First-principles data

We ran rev-vdW-DF2 on Ge2ICl7 (space group R3m, no. 160) and found that its mass density is 2.37 g/cm^3 and its ΔE vs. competing phases is 37 meV atom⁻¹. We ran r²SCAN+U on Cs3CoO4 (space group Fmm2) and found that its mass density is 4.72 g/cm^3. We ran r²SCAN+rVV10 on Ni2BaSb2 (space group I4/mmm, no. 139) and found that its mass density is 7.36 g/cm^3, its ΔE vs. competing phases is 19 meV atom⁻¹, its cohesion energy is 4.12 eV per atom and its DOS(EF) is 0.52 per eV per atom. When SnNa2TeO6 (space group P21/c, no. 14) is calculated with r2SCAN meta-GGA, the mass density is 5.65 g/cm^3, the ΔE vs. competing phases is 43 meV atom⁻¹ and the cohesion energy is 4.11 eV per atom. We ran r2SCAN meta-GGA on Tc3As7 (space group Im-3m) and found that its mass density is 8.07 g/cm^3, its ΔE vs. competing phases is 24 meV atom⁻¹, its cohesion energy is 4.12 eV per atom and its DOS(EF) is 0.46 per eV per atom. We ran r²SCAN+rVV10 on sylvanite (AuAgTe4) and found that its mass density is 7.96 g/cm^3, its ΔE vs. competing phases is -20 meV atom⁻¹, its cohesion energy is 2.91 eV per atom and its DOS(EF) is 0.04 per eV per atom. Experimentally, AuAgTe4 (P2/c) has a density of 8.16 g/cm³ (sylvanite). When Ru2BaP2 (space group I4/mmm, no. 139) is calculated with r2SCAN meta-GGA, the mass density is 6.69 g/cm^3, the ΔE vs. competing phases is -241 meV atom⁻¹, the cohesion energy is 5.36 eV per atom and the DOS(EF) is 0.33 per eV per atom. We ran r2SCAN meta-GGA on CuLiSb (space group R-3m, no. 166) and found that its mass density is 5.85 g/cm^3, its ΔE vs. competing phases is 26 meV atom⁻¹, its cohesion energy is 3.00 eV per atom and its DOS(EF) is 0.38 per eV per atom. We ran r²SCAN+rVV10 on Lu2AsO4(N3) (space group P-1) and found that its mass density is 6.41 g/cm^3, its ΔE vs. competing phases is 145 meV atom⁻¹ and its cohesion energy is 5.87 eV per atom. We ran r2SCAN meta-GGA on In5PtLa3 (space group P-62m, no. 189) and found that its mass density is 8.13 g/cm^3, its ΔE vs. competing phases is 7 meV atom⁻¹, its cohesion energy is 4.08 eV per atom and its DOS(EF) is 0.31 per eV per atom. When Ru2YbSi2 (space group I4/mmm, no. 139) is calculated with DFT (PBEsol), the mass density is 8.82 g/cm^3 and the DOS(EF) is 0.94 per eV per atom. We ran r²SCAN+rVV10 on BiTlSeF2 (space group P3m1, no. 156) and found that its mass density is 7.76 g/cm^3 and its cohesion energy is 3.46 eV per atom. We ran r²SCAN+rVV10 on RbP (space group P212121) and found that its mass density is 3.19 g/cm^3, its ΔE vs. competing phases is 1 meV atom⁻¹ and its cohesion energy is 2.72 eV per atom. We ran r2SCAN meta-GGA on dipotassium ditelluride (space group P63/mmc, no. 194) and found that its mass density is 3.32 g/cm^3, its ΔE vs. competing phases is 34 meV atom⁻¹, its cohesion energy is 2.54 eV per atom and its DOS(EF) is 0.70 per eV per atom. We ran r²SCAN+rVV10 on Be2Li3I7 (space group C2/m, no. 12) and found that its mass density is 4.10 g/cm^3 and its cohesion energy is 2.86 eV per atom. We ran r2SCAN meta-GGA on Ca6As (space group R-3m, no. 166) and found that its mass density is 1.80 g/cm^3, its ΔE vs. competing phases is 99 meV atom⁻¹, its cohesion energy is 2.60 eV per atom and its DOS(EF) is 0.38 per eV per atom. We ran r²SCAN+rVV10 on Ca6CBi2O (space group Fm-3m, no. 225) and found that its mass density is 4.82 g/cm^3, its ΔE vs. competing phases is 18 meV atom⁻¹ and its cohesion energy is 4.16 eV per atom. We ran r2SCAN meta-GGA on Be2Cu3Pd (space group P4/mmm, no. 123) and found that its mass density is 8.11 g/cm^3, its ΔE vs. competing phases is 27 meV atom⁻¹, its cohesion energy is 4.10 eV per atom and its DOS(EF) is 0.29 per eV per atom. When PdCs3F5 (space group Cmcm, no. 63) is calculated with r²SCAN+rVV10, the mass density is 4.70 g/cm^3 and the cohesion energy is 3.74 eV per atom. We ran r²SCAN+rVV10 on Sn2InIBr4 (space group I4/mcm, no. 140) and found that its mass density is 5.07 g/cm^3, its ΔE vs. competing phases is 39 meV atom⁻¹ and its cohesion energy is 2.84 eV per atom. When ScNaGeO4 (space group Pnma, no. 62) is calculated with r2SCAN meta-GGA, the mass density is 3.66 g/cm^3, the ΔE vs. competing phases is 77 meV atom⁻¹ and the cohesion energy is 5.47 eV per atom. When Cs2BrClF2 (space group I4mm) is calculated with r2SCAN meta-GGA, the mass density is 3.87 g/cm^3, the ΔE vs. competing phases is 10 meV atom⁻¹ and the cohesion energy is 2.96 eV per atom. When magnesium carbodiimide (space group I-4m2, no. 119) is calculated with r2SCAN meta-GGA, the mass density is 1.92 g/cm^3 and the cohesion energy is 5.37 eV per atom. We ran r2SCAN meta-GGA on Al3PS6 (space group R-3, no. 148) and found that its mass density is 2.78 g/cm^3, its ΔE vs. competing phases is 179 meV atom⁻¹ and its cohesion energy is 4.01 eV per atom.